At the PET-MAD-S 1.6 (machine-learned potential) level, NiCu2In4 (R-3m) (+3% biaxial strain in the (0001) plane) shows a volume of 19.7 Å3/atom.